First-principles data

We ran DFT (r2SCAN) on tetragonal LaMnCoP₂ (No. 119) and found that its states at the Fermi level is 0.54 per eV per atom. When tetragonal Mg₂AlSi₂ (No. 127) is calculated with DFT (r2SCAN), the states at the Fermi level is 0.29 per eV per atom.